| compound | symmetry | method | cell volume per atom [Å³/atom] |
|---|---|---|---|
| CsTcCl$_{6}$ | R$\bar{3}$m | DFT-LDA | 25.7 |
| HfTiP | P$\bar{6}$2m | DFT (PBEsol) | 15.6 |
| beta-KrF$_{2}$ | - | rVV10 | 19.8 |
| Zr$_{2}$Pt$_{3}$S$_{5}$Se$_{5}$ | P3m1 | r2SCAN+D3(BJ) | 21.3 |